Simulation summary

LAK on r2SCAN geometries gives a Zn atom (bonded to 4 O; 3.29 Å from the defect) at an O vacancy holding two H (charge +2; as one H on metal and a hydroxyl; the missing O was bonded to 2 In, 1 Ga and 1 Zn; nearest metals Ga at 1.9 Å, Zn at 2.1 Å, In at 2.3 Å, In at 2.5 Å and Zn at 3.3 Å) in amorphous phase of InGaZnO₄ (3 K/ps quench) (remark: such values missed their lab check; a learned potential made the glass) a ⁶⁷Zn C_Q of 19.3 MHz.